Simulation summary

[HSEsol] rutile O₂Sn, Zn_Sn-Sb_Sn associate, in its lowest form at each charge (remark: the supercell may bias an open shell's anisotropy; not checked against measurements): strain derivative of the formation energy in charge state 0 under tensile biaxial strain in the (001) plane = 1 meV/%, formation energy change per unit tensile strain under [100] uniaxial stress, defect charge 0 = 0 meV/%
[DD-r2SCAN] HfSiO4 (I41/amd), Si on Hf's site next to Ti on Hf's site, in its lowest form at each charge (remark: the supercell may bias an open shell's anisotropy; not checked against measurements): strain derivative of the defect formation energy, dE_f/dε, for biaxial tension in the (001) plane, q = +1, EF at the VBM = 520 meV/%, lowest slope of formation energy vs. tensile strain among defect orientations, uniaxial stress along [100], charge +1, Fermi level at the valence band maximum = 213 meV/%, maximum strain derivative of the defect formation energy over orientations, uniaxial tension along [100], charge state +1, Fermi level at the VBM = 281 meV/%
[DFT-r2SCAN] beta-N₄Si₃, C_Si-C_Si associate, in its lowest form at each charge (remark: the supercell may bias an open shell's anisotropy; not checked against measurements): strain derivative of the defect formation energy, dE_f/dε, for biaxial tension in the (001) plane, q = +1, EF at the VBM = 187 meV/%, lowest slope of formation energy vs. tensile strain among defect orientations, uniaxial stress along [100], charge +1, Fermi level at the valence band maximum = -52 meV/%, maximum strain derivative of the defect formation energy over orientations, uniaxial tension along [100], charge state +1, Fermi level at the VBM = 166 meV/%
[DFT-HSE06] beta-Ga2O3 (C2/m), Li on Ga's site next to Zr on Ga's site, in its lowest form at each charge (remark: the supercell may bias an open shell's anisotropy; not checked against measurements): strain derivative of the defect formation energy, dE_f/dε, for biaxial tension in the (001) plane, q = +1, EF at the VBM = -198 meV/%, ∂E_form/∂ε for [100] uniaxial loading with free lateral relaxation, tensile strain positive, charge +1, Fermi energy at the VBM = -61 meV/%
[DD-r2SCAN] HfO₂ (Pca2₁), Sr_Hf-C_O associate, in its lowest form at each charge (remark: the supercell may bias an open shell's anisotropy; not checked against measurements): strain derivative of the defect formation energy, dE_f/dε, for biaxial tension in the (001) plane, q = +1, EF at the VBM = -227 meV/%, ∂E_form/∂ε for [100] uniaxial loading with free lateral relaxation, tensile strain positive, charge +1, Fermi energy at the VBM = -120 meV/%
[DD-r2SCAN] hexagonal La2O3 (P-3m1), Y on La's site next to Y on La's site, in its lowest form at each charge (remark: the supercell may bias an open shell's anisotropy; not checked against measurements): strain derivative of the defect formation energy, dE_f/dε, for biaxial tension in the (001) plane, q = -1, EF at the VBM = 67 meV/%, lowest slope of formation energy vs. tensile strain among defect orientations, uniaxial stress along [100], charge -1, Fermi level at the valence band maximum = 6 meV/%, maximum strain derivative of the defect formation energy over orientations, uniaxial tension along [100], charge state -1, Fermi level at the VBM = 22 meV/%
[DD-r2SCAN] monoclinic O₂Zr (P2₁/c), N_O-La_Zr associate, in its lowest form at each charge (remark: the supercell may bias an open shell's anisotropy; not checked against measurements): strain derivative of the defect formation energy, dE_f/dε, for biaxial tension in the (001) plane, q = +3, EF at the VBM = -233 meV/%, ∂E_form/∂ε for [100] uniaxial loading with free lateral relaxation, tensile strain positive, charge +3, Fermi energy at the VBM = -126 meV/%
[DD-r2SCAN] HfZrO4 (Pc), Al on Hf's site next to Ta on Hf's site, an ordered alloy, in its lowest form at each charge (remark: the supercell may bias an open shell's anisotropy; not checked against measurements): strain derivative of the defect formation energy, dE_f/dε, for biaxial tension in the (001) plane, q = +1, EF at the VBM = 121 meV/%, ∂E_form/∂ε for [100] uniaxial loading with free lateral relaxation, tensile strain positive, charge +1, Fermi energy at the VBM = -7 meV/%
[DD-r2SCAN] bixbyite In₂O₃, V_In-Zn_In associate, in its lowest form at each charge (remark: the supercell may bias an open shell's anisotropy; not checked against measurements): lowest (most negative or least positive) strain derivative of the formation energy among defect orientations, (001) biaxial tension, charge state -1, Fermi level at the valence band maximum = -19 meV/%, (dE_f/dε_∥)_max over orientations, (001) biaxial strain, tension positive, q = -1, EF = E_VBM = 60 meV/%, lowest slope of formation energy vs. tensile strain among defect orientations, uniaxial stress along [110], charge -1, Fermi level at the valence band maximum = -46 meV/%, maximum strain derivative of the defect formation energy over orientations, uniaxial tension along [110], charge state -1, Fermi level at the VBM = 87 meV/%
[DD-r2SCAN] alpha-Al₂O₃ (R-3c), Hf_Al-Ge_Al associate, in its lowest form at each charge (remark: the supercell may bias an open shell's anisotropy; not checked against measurements): strain derivative of the defect formation energy, dE_f/dε, for biaxial tension in the (001) plane, q = -1, EF at the VBM = -913 meV/%, ∂E_form/∂ε for [100] uniaxial loading with free lateral relaxation, tensile strain positive, charge -1, Fermi energy at the VBM = -322 meV/%